Simulation summary

Au3Ag4 (Immm), (010) surface, 8.2 Å film
functional: hybrid DFT (HSE06)
work function Φ: 4.34 eV

Rb5AgSb2 (R-3m), neutral Sb vacancy, 32-atom cell
functional: hybrid DFT (HSE06)
remark: doubtful
computed max. energy gap near EF: 0.854 eV
total spin magnetic moment of the cell: 1 μB

HgCd2O3 (Imm2, orthorhombic)
functional: SevenNet-0 (machine-learned potential)
remark: without LO-TO splitting
maximum zone-center phonon frequency (no LO-TO splitting): 400 1/cm

PtSc3C (Imma, orthorhombic), neutral Sc vacancy (13-fold site), 30-site supercell, all Δμ = 0 relative to the elemental phases
functional: PET-OMAD-S (machine-learned potential)
remark: doubtful: a label or description may not fit the structure that was computed
defect formation enthalpy ΔHf: 3.77 eV

GaZn2LaGe(010) surface (Imm2, orthorhombic), film thickness 8.6 Å
functional: PET-MAD-S 1.6 (machine-learned potential)
surface formation energy: 0.96 J m⁻²

MgSc2Sn2 (P4/mbm), (100) surface, 3.7 Å film
functional: DFT (r2SCAN)
surface formation energy: 1.19 J m⁻²

cubic CaF2, substitutional Hf impurity at the Ca site, 1 of 8 replaced
functional: PBE0
computed max. energy gap near EF: 8.034 eV
computed electronic gap between occupied and empty levels: 1.652 eV
total spin magnetic moment of the cell: 2 μB
maximum local spin moment: 1.023 μB
expt.: undoped CaF2 (Fm-3m): band gap 11.6 eV

VTi3O8 (P2/m, monoclinic)
functional: M06-SX
computed max. energy gap near EF: 3.051 eV
computed electronic gap between occupied and empty levels: 3.051 eV
maximum local spin moment: 1.042 μB

BaIr2Sn2, (010) film, about 12 Å thick (on the ordered crystal's own axes), with Ge for the outermost Sn
functional: SOGGA
density of electronic states g(E) within roughly 0.2 eV on either side of the Fermi level: 0.463 states/eV per atom

Sr4S3 (R-3m, rhombohedral)
functional: MS0
remark: doubtful: it includes the strain energy of another functional's geometry
formation energy from the elements: -2.00 eV/atom

Al3In5As4Sb4 (R3m, rhombohedral), neutral interstitial O, 48-site supercell, all Δμ = 0 relative to the elemental phases
functional: DFT (PBEsol)
defect formation enthalpy ΔHf: -1.03 eV

CuPt6Hf (P4/mmm, tetragonal)
functional: SOGGA
density of electronic states g(E) within roughly 0.4 eV on either side of the Fermi level: 0.789 states/eV per atom

Ni9PdMn2 (P4/mmm, tetragonal)
functional: SevenNet-l3i5 (machine-learned potential)
compression modulus: 172 GPa

SnTa2S6 (P-1)
functional: rev-vdW-DF2
density of electronic states g(E) within roughly 0.4 eV on either side of the Fermi level: 0.239 states/eV per atom

Hf2S3Se (Pm), sheet, 1 layer
functional: GW (G₀W₀@r2SCAN)
computed direct gap Eg,dir: 2.478 eV

BiSn4Au3Ba2 (P-4m2, tetragonal), neutral Ba interstitial, 30-site supercell, all Δμ = 0 relative to the elemental phases
functional: DFT (PBEsol)
remark: doubtful
defect formation enthalpy ΔHf: 0.84 eV

AlRuMo(110) surface (I4mm, tetragonal), film thickness 4.2 Å
functional: DFT (PBEsol)
density of electronic states g(E) within roughly 0.2 eV on either side of the Fermi level: 0.840 states/eV per atom

Cu2Pd6Ge(10-10) surface (P-62m, hexagonal), film thickness 6.3 Å
functional: HSE03
remark: doubtful
work function Φ: 4.68 eV

AlNiScN (P4/nmm, tetragonal)
functional: DFT (PBEsol)
formation energy from the elements: -1.02 eV/atom

PdAgF4 (P21/c)
functional: hybrid DFT (HSE06)
remark: doubtful: a missing or small moment may come from starting with too little spin, or none
computed energy band gap: 0.00 eV

AgZnGa (I4mm)
functional: hybrid DFT (HSE06)
density of electronic states g(E) within roughly 0.2 eV on either side of the Fermi level: 0.212 states/eV per atom
Fermi-surface average of vF: 13.46 10⁵ m/s

Al8V4Sc (I4/mmm, tetragonal), neutral Al vacancy (12-fold site), 26-site supercell, all Δμ = 0 relative to the elemental phases
functional: DFT (r2SCAN)
defect formation enthalpy ΔHf: 3.09 eV

TiTe2 (P63mc), sheet, 4 layers
functional: HSE06+D3(BJ)
density of electronic states g(E) within roughly 0.2 eV on either side of the Fermi level: 0.311 states/eV per atom

Ga2SSe2 (I4_1md, tetragonal), substitutional Si impurity at the Ga site, 1 of 12 replaced
functional: DFT (r2SCAN)
lattice constant a: 7.049 Å
c-axis length: 11.14 Å
mean dopant-site bond length (CN = 4): 2.250 Å
relative change in volume per atom: 0.026 %

Ga3SeS2 (Cm, monoclinic), 2D sheet, 1L
functional: HISS
remark: doubtful
CBM effective mass: 0.23 m0

AlRuZr4C2 (P-6m2, hexagonal), substitutional N impurity at the C site, 1 of 8 replaced
functional: DFT (r2SCAN)
lattice constant a: 3.270 Å
c-axis length: 14.14 Å
mean dopant-site bond length (CN = 6): 2.294 Å
relative change in volume per atom: -0.553 %

Ti3Si4C7 (R3m), Al substituting for Si (site 4 of 4), 25% Al
functional: rev-vdW-DF2
remark: doubtful
total spin magnetic moment of the cell: 0.001 μB
maximum local spin moment: 0.000 μB

MoCl3Br (Immm, orthorhombic)
functional: MGGAC
computed energy band gap: 0.34 eV

Sn2Ti6O (P-3m1, trigonal)
functional: SevenNet-l3i5 (machine-learned potential)
remark: without LO-TO splitting
maximum zone-center phonon frequency (no LO-TO splitting): 367 1/cm

Al2Au8Mg (P-1, triclinic), substitutional Ga impurity at the Al site, 1 of 6 replaced
functional: PET-MAD-S 1.6 (machine-learned potential)
substitutional energy: 0.61 eV

TeAsI (C2/m), P substituting for As, 1 in 12
functional: r2SCAN+D3(BJ)
computed max. energy gap near EF: 0.615 eV
computed electronic gap between occupied and empty levels: 0.615 eV

NiPdCo(100) surface (C2/m, monoclinic), film thickness 21.3 Å
functional: DFT (r2SCAN)
total magnetic moment per atom: 1.03 Bohr magnetons per atom